Simulation summary

Q: What does PBEsol give for 6-atom silver cluster on the (110) surface of molybdenum (most stable cluster geometry obtained, surface reaction not included) (remark: the same calculation in r2SCAN+rVV10 missed its lab check)?
A: The energy gain per atom on clustering of isolated adatoms (positive if clustering is favorable) is 0.20 eV, the adatom detachment energy (one atom, final state an isolated adatom) is 0.30 eV, the excess energy per atom relative to the bulk metal is -0.16 eV, the mean adsorption energy per atom relative to free atoms (positive = exothermic) is 3.25 eV, the splitting energy into 4-atom + 2-atom adsorbed clusters is 0.46 eV and the splitting energy into 3-atom + 3-atom adsorbed clusters is 0.49 eV.

Task: estimate the r²SCAN result for Co at the Σ5 (310)[001] symmetric tilt grain boundary in fcc Ir (substituting for Ir 0.6 Å from the boundary plane, one solute atom per 0.94 nm²) (remark: this method missed its lab check).
Answer: energy of the segregated solute minus that of the solute on a substitutional site in bulk Ir 0.30 eV

Task: estimate the ωB97X-D3(BJ) result for gaseous Al2Me6⁻ (doublet, rearranged, anion of: trimethylaluminium dimer).
Answer: Hirshfeld charge per Al atom 0.37 e and Hirshfeld spin on each Al 0.34

Q: What does optB88-vdW//r²SCAN+rVV10 give for the reaction [C6H5S]* + Ru(EtCp)2 → EtCp* + [C6H5S]Ru(EtCp) (Ru(EtCp)2 = bis(ethylcyclopentadienyl)ruthenium) at a full inhibitor layer of benzenethiol (bound by PhSH → C6H5S* + ½ H2; 2.8 per nm²) on clean TiN(100) surface (A = 1.78 nm² per cell) (remark: not checked against measurements)?
A: The reaction energy to the fully separated products, referenced to the separated reactants is 2.57 eV.

Task: estimate the r²SCAN+rVV10 result for Ta_3 adsorbed on 4H-SiC(0001) precovered with 1 ML of H (one atop each topmost Si) (best structure found, including reacted configurations) (remark: this method missed its lab check; it reacts with the surface, and a lower structure may well be missing).
Answer: energy gain per atom on clustering of isolated adatoms (positive if clustering is favorable) 1.89 eV, excess energy per atom relative to the bulk metal 2.66 eV and mean adsorption energy per atom relative to free atoms (positive = exothermic) 5.64 eV

Task: estimate the r²SCAN with HSE06 band edges result for the point defect Ge_Al in α-aluminum(III) oxide [R3̄c] (remark: such peaks were too low in GaN; this method missed its lab check on levels).
Answer: PL peak position for radiative hole capture by the -1 charge state 3.92 eV

Q: What does ωB97M-V/SMD//B3LYP-D4 give for the first transition state in the aqueous cleavage of the Si-Ge bond of Si(SiH3)2(OH)-GeH3 (a cluster model of SiGe) by F⁻ (3 further explicit waters, etchant at 1 mol/L, associative path; at this point: Si-F forms)?
A: The WBI of the Si–Ge bond to the leaving group is 0.88, the intrinsic atomic orbital partial charge on the central silicon atom is 0.66 e, the leaving Ge atom charge (IAO) is 0.11 e and the Wiberg index for the partially formed Si-F bond is 0.16.

Task: estimate the LAK + Boltzmann transport with a constant mean free path result for Heusler LiPd2Ge [Fm-3m] (r2SCAN structure) (remark: not checked against measurements; the lattice has imaginary phonons at 295 K in one or more functionals).
Answer: transverse orbital magnetoresistance Δρ/ρ at Bλ = 100 T nm (averaged over three axes) 0.50 %, transverse orbital magnetoresistance Δρ/ρ at Bλ = 1000 T nm (averaged over three axes) 18 %, three-axis-averaged longitudinal orbital magnetoresistance at Bλ = 100 T·nm 0.097 % and three-axis-averaged longitudinal orbital magnetoresistance at Bλ = 1000 T·nm 3.7 %

Task: estimate the r²SCAN + a Boltzmann size-effect model result for SrPd5 [P6/mmm] ((0001) top surface, current along [11-20], single crystal with fully diffuse surfaces) (remark: not checked against measurements; its bulk resistivity comes from a calculation that missed its lab check).
Answer: 295 K resistivity of a square nanowire, 5 nm × 5 nm cross-section 45.3 μΩ·cm, 295 K resistivity of a square nanowire, 10 nm × 10 nm cross-section 33.6 μΩ·cm and 295 K resistivity of a square nanowire, 20 nm × 20 nm cross-section 27.6 μΩ·cm

Task: estimate the ωB97M-V without VV10//ωB97X-D3(BJ) result for gaseous Zn(CH2SiMe3)Cl (name: chloro(trimethylsilylmethyl)zinc) (remark: not checked against measurements).
Answer: average static electronic dipole polarizability 17.0 Å3

Q: What does r²SCAN+rVV10 give for Y,Ge-codoped t-ZrO₂ (P42/nmc) with 6.25% Y and 3.12% Ge on the cation sublattice and 1.56% of O sites vacant for charge compensation (fully relaxed, single Zr₂₉Y₂GeO₆₃ SQS)?
A: The effective coordination number of O is 3.3 and the average first-shell bond length of O is 2.140 Å.

Task: estimate the optB88-vdW//rev-vdW-DF2 result for Al(CH3CH(CH3)O)(N(CH3)2)2 adsorbed on Al-terminated Al3Ti(110) (remark: the same calculation in rev-vdW-DF2 missed its lab check).
Answer: adsorption energy (negative values indicate binding) -3.07 eV and ΔE_f (vs. Al(s), CH₄(g), H₂O(g), NH₃(g), H₂(g)) 1.25 eV

Q: What does harmonic transition-state theory on optB88-vdW//rev-vdW-DF2 give for Si₂H₆(ads) → SiH₃SiH₂(ads) + H(ads) on Ru(0001) at an O precoverage of 11.8 nm⁻² (in-plane cell area 1.02 nm²) (remark: the same calculation in rev-vdW-DF2 missed its lab check on clean surfaces' barriers; any barrier to entering the layer is left out)?
A: The log10 of the reactive sticking probability at 300 °C, assuming no blocking by the layer is -0.1.

Task: estimate the r²SCAN-D4//ωB97X-D3(BJ) result for gaseous SeI3 (name: selenium triiodide) (remark: not checked against measurements; probably a little low, as the bonds to iodine come out too short).
Answer: electron affinity (vertical) 2.89 eV and VDE of the anion 3.71 eV

Task: estimate the B2GP-PLYP-D3(BJ)//ωB97X-D3(BJ) result for the gas-phase dissociative electron attachment e⁻ + In(acac)3 → In(acac)2 + acac⁻ (acac: acetylacetonato) (remark: not checked against measurements).
Answer: minimum energy thermochemically required for the reaction at 0 K 1.20 eV

Q: What does r²SCAN on r²SCAN+rVV10 geometries give for a surface Si atom (bonded to F and 2 Si, and to O of the adsorbate; 1.4 Å below the adsorbate-free surface's top heavy atom; Si-F 1.61 Å, Si-Si 2.35 Å, Si-adsorbate O 1.65 Å) beside reacted H2O2 (split into 2 × OH (on Si)) on fluorine-passivated Si(100)-2×1 surface with a single F on every dimer atom (at a coverage of 0.85/nm²) (remark: other products may be lower)?
A: The Q_Bader of Si (ground state) is 1.54 e and the net Bader charge of the core-ionized silicon atom, core-hole charge included is 0.87 e.

Task: estimate the B2GP-PLYP-D3(BJ)//ωB97X-D3(BJ) result for the gas-phase dissociative electron attachment e⁻ + SiCpCl3 → SiCl3 + Cp⁻ (remark: not checked against measurements).
Answer: minimum energy thermochemically required for the reaction at 0 K 1.40 eV

Q: What does LAK on r²SCAN geometries give for Mg-substituted InP (F-43m, 3.12% Mg occupancy on the In site, 6.1×10²⁰ cm⁻³) (without spin-orbit coupling, r2SCAN+rVV10 cell size and shape kept as before doping, periodically spaced neutral dopants) (remark: not checked against measurements)?
A: The scattering potential of the dopant for valence band holes (product of cell volume and r.m.s. matrix element, wave vector change 0.53 Å⁻¹, 0.23 eV from the band edge) is 19 eV Å³.

Q: What does r²SCAN give for oxygen vacancy near the a-Al₂O₃/a-InGaZn₄O₇ interface (1.4 Å into the amorphous InGaZn4O7 from interface 2, total charge 0, reaction: the O vacancy + H2 → 2 H on its cations) (remark: one path at one site in one model; the reactants have a lower arrangement; not checked against measurements)?
A: The relative energy of the initial state (zero: separated neutral site and H₂ gas molecule) is 0.89 eV.

Task: estimate the r²SCAN result for an In atom (bonded to 6 O; 3.16 Å from the defect) at interstitial H (charge +1; as a hydroxyl; nearest metals In at 2.6 Å, Zn at 2.6 Å, In at 2.7 Å, In at 3.1 Å and In at 3.2 Å) in amorphous In-Zn oxide (In:Zn = 2:1) (remark: such values missed their lab check, which had only other elements; a learned potential made the glass; includes a lasting rearrangement of the glass; the sign means little, as η is near 1).
Answer: ¹¹⁵In quadrupolar coupling constant C_Q -286 MHz and quadrupole asymmetry parameter η 0.96

Task: estimate the PBEsol result for MgO:Be (rock salt, 1 Be_Mg in 16 f.u.) ((111) film at -2% biaxial strain, space group Cm, pseudocubic axes a ≤ b ≤ c, single domain at 0 K and fixed strain) (remark: not checked against measurements; r2SCAN+rVV10 missed a lab check of how strain shifts anatase's soft mode; r2SCAN+rVV10 misses the rise in permittivity seen in real (Be,Mg)O films).
Answer: electric-field-induced polarisation at 1 MV/cm along the softer of the two film-normal directions 0.85 μC cm⁻² and volumetric energy storage density (ESD) at 1 MV/cm across the film thickness in the softer bias polarity 0.43 J/cm³

Task: estimate the HSE06 result for a Si(001) substrate with a SiO₂ interfacial layer (IL) under Al₂O₃ (interface 4, the lower (001) face of Si against SiO2) (remark: one small model of the interface; this method missed its lab check).
Answer: VBO (VBM of Si minus VBM of amorphous SiO₂) 3.66 eV and conduction band offset, E_C(a-SiO₂) − E_C(Si) 2.69 eV

Task: estimate the DD-RSH-CAM result for the point defect Ti_Zr in zirconium(IV) oxide [Pca2₁].
Answer: nearest-neighbour Ti–O distance, charge state -2 2.16 Å and displacement of Ti from the lattice site in charge state -2 0.06 Å

Q: What does HSE06 on r²SCAN+rVV10 geometries give for polar orthorhombic (Pca21) Hf0.5Zr0.5O2 with V on 12.5% of the cation sites and compensating vacancies on 3.12% of the cation sites (stress-free, one quasi-random Zr14Hf13V4O64 cell, uniform polarization reversal through the tetragonal structure) (remark: not checked against measurements; the tetragonal structure is distorted; the reversed state isn't stable)?
A: The barrier height to the tetragonal (t) phase is 10.4 meV per formula unit.